Calculations on ZnCdO₂ (P4/mmm) (under biaxial strain of +3.6% in the (100) plane, other dimensions fixed) with GGA-PBEsol yield an electronic density of states near the Fermi level (within about 0.2 eV) of 0.128 states/eV per atom, a strain energy Es of 30.23 meV atom⁻¹ and an average in-plane stress (σxx + σyy)/2 (tensile > 0) of 10.79 GPa.

With PET-OMAD-S (machine-learned potential), we obtain for Ga3AsSb2 (Imm2) (+0.5% uniaxial strain along [010]) a strain energy Es of 0.175 meV atom⁻¹ and an applied uniaxial stress (σ > 0 for tension) of 0.417 GPa.

Calculations on TiMoCu₆ (Pmm2) with PET-OMAD-S (machine-learned potential) yield a cell volume per atom of 12 Å³ per atom.

Calculations on ZnTe (F-43m) (+1.6% biaxial strain in the (001) plane) with GGA-PBEsol yield a frequency of the lowest Γ-point optical mode (negative values denote imaginary frequencies) of 176.0 cm-1.

With LDA, we obtain for an isolated sheet of NbWS₂Se₂ (+1.5% equibiaxial in-plane strain) an electronic density of states near the Fermi level (within about 0.2 eV) of 0.551 states/eV per atom.

Calculations on Ni₃Pd₃InSn (Pmm2) with r²SCAN yield a cell volume per atom of 16 Å³ per atom.

With LDA, we obtain for 2H-SnS₂ (ε_biax = -0.8% in the (0001) plane) a cell volume per atom of 21 Å³ per atom.

Calculations on PtNi₄Zn₅ (C2/m) (ε_[100] = -1.5%, uniaxial) with PET-OMat-S (machine-learned potential) yield a cell volume per atom of 13 Å³ per atom.

Calculations on WTiO4 (P21/c) with GGA-PBEsol yield an a-axis lattice constant of 5.558 angstrom, a b of 4.753 angstrom, a lattice parameter c of 5.574 angstrom, a crystallographic density Dx of 7.574 g cm⁻³, an avg. NN distance rNN of 1.972 angstrom and a conventional-cell β of 118.3 degrees.

Calculations on HfZrGe₂O₈ (C222) with MACE-MPA-0 (machine-learned potential) yield a bulk modulus of 167 GPa.

With r²SCAN, we obtain for Sr2FeI6 (Fm-3m) (remark: doubtful: it includes the strain energy of another functional's geometry) a heat of formation of -1.2 eV atom⁻¹.

With AM05, we obtain for TaSiC₂ (P3m1) (remark: doubtful: it includes the strain energy of another functional's geometry) a heat of formation of 0.0 eV atom⁻¹.